Computed values

With HSE06, we obtain for a substitutional Ni dopant (Ni$_{\mathrm{Si}}$) in Si (silicon) (charge -2, spin 1, about C3v symmetry, nucleus: Si with 4 Si at 2.33 to 2.36 Å, 3.75 Å from the atom with the most spin, mean of 3 alike) a Voronoi spin population of the atom of 0.018 electrons, an integrated s spin density inside the atomic PAW sphere of 0.003 electrons and a p contribution to the site's PAW-sphere spin magnetisation of 0.008 electrons. With DD-PBE0 on HSE06 geometries, we obtain for an Ag atom occupying a Si lattice site (Ag$_{\mathrm{Si}}$) in alpha-quartz silica (space group P3$_2$21, #154) (charge 0, spin 1/2, about C2 symmetry, nucleus: Si with 4 O at 1.60 to 1.62 Å, 3.6 Å from the atom with the most spin, mean of 2 alike) (remark: HSE06, which gave the structure, may spread the hole too far) a Voronoi spin population of the atom of 0.001 electrons.